Calculated properties

Q: What does r²SCAN give for ZrSi<sub>2</sub> (No. 63) (C49 (axes c < a < b), (010)-plane shear along [001], relaxed shear with all other stresses zero)?
A: The frequency of the softest non-translational phonon mode in a small supercell under 15.8% shear strain (negative values denote imaginary modes) is 1.21 THz.

Q: What does r²SCAN give for Ge<sub>3</sub>N<sub>4</sub> (No. 176) (isostructural with β-Si<sub>3</sub>N<sub>4</sub>, [10-10] tensile strain under uniaxial stress conditions)?
A: The lowest phonon frequency at 20% tensile strain (small-supercell wavevectors, translational modes excluded, negative if imaginary) is 2.52 THz.